CH4 adspecies on the Si termination of CoSi2(111) was studied in detailed balance with unit sticking on r2SCAN+rVV10//rev-vdW-DF2 (remark: the same calculation in rev-vdW-DF2 missed its lab check on binding energies), where its log10 of the rate constant for desorption in s⁻¹ at 200 °C equals 11.0, its log10 of the rate constant for desorption in s⁻¹ at 300 °C equals 11.1 and its log10 of the rate constant for desorption in s⁻¹ at 400 °C equals 11.1. Within detailed balance with unit sticking on optB88-vdW//rev-vdW-DF2, SiCl3CH3* on Si-terminated HfSi(210) (cell axes b < c < a) (remark: the same calculation in rev-vdW-DF2 missed its lab check on binding energies) is found to have a log10 of the rate constant for desorption in s⁻¹ at 200 °C of 8.4, a log10 of the rate constant for desorption in s⁻¹ at 300 °C of 9.7 and a log10 of the rate constant for desorption in s⁻¹ at 400 °C of 10.6. Within detailed balance with unit sticking on optB88-vdW//rev-vdW-DF2, CH3NC(CH3)NCH2 adsorbed on Al/Co-terminated CoAl(110) (remark: the same calculation in rev-vdW-DF2 missed its lab check on binding energies) is found to have a log10 of the rate constant for desorption in s⁻¹ at 200 °C of -10.3, a log10 of the rate constant for desorption in s⁻¹ at 300 °C of -5.0 and a log10 of the rate constant for desorption in s⁻¹ at 400 °C of -1.2. Within detailed balance with unit sticking on optB88-vdW//rev-vdW-DF2, CH3I adsorbed on Cu(111) (remark: the same calculation in rev-vdW-DF2 missed its lab check on binding energies) is found to have a log10 of the rate constant for desorption in s⁻¹ at 200 °C of 8.9, a log10 of the rate constant for desorption in s⁻¹ at 300 °C of 9.8 and a log10 of the rate constant for desorption in s⁻¹ at 400 °C of 10.4. Within detailed balance with unit sticking on rev-vdW-DF2, Al(CH3)2Cl on the γ-TiAl(110) surface terminated by Al (remark: this method missed its lab check on binding energies) is found to have a log10 of the rate constant for desorption in s⁻¹ at 200 °C of 4.7, a log10 of the rate constant for desorption in s⁻¹ at 300 °C of 7.0 and a log10 of the rate constant for desorption in s⁻¹ at 400 °C of 8.5. CF4 adsorbed on the Rh(211) surface was studied in detailed balance with unit sticking on r2SCAN+rVV10//rev-vdW-DF2 (remark: the same calculation in rev-vdW-DF2 missed its lab check on binding energies; the slab's lower magnetic state isn't used), where its log10 of the rate constant for desorption in s⁻¹ at 200 °C equals 12.1, its log10 of the rate constant for desorption in s⁻¹ at 300 °C equals 12.4 and its log10 of the rate constant for desorption in s⁻¹ at 400 °C equals 12.6. Within detailed balance with unit sticking on optB88-vdW//rev-vdW-DF2, NHNH adsorbed on the Mo(111) surface (remark: the same calculation in rev-vdW-DF2 missed its lab check on binding energies) is found to have a log10 of the rate constant for desorption in s⁻¹ at 200 °C of -14.1, a log10 of the rate constant for desorption in s⁻¹ at 300 °C of -8.7 and a log10 of the rate constant for desorption in s⁻¹ at 400 °C of -4.9. SiF3CH3 adspecies on the Si termination of TaSi2(10-12) was studied in detailed balance with unit sticking on optB88-vdW//rev-vdW-DF2 (remark: the same calculation in rev-vdW-DF2 missed its lab check on binding energies), where its log10 of the rate constant for desorption in s⁻¹ at 200 °C equals 11.6, its log10 of the rate constant for desorption in s⁻¹ at 300 °C equals 12.2 and its log10 of the rate constant for desorption in s⁻¹ at 400 °C equals 12.5.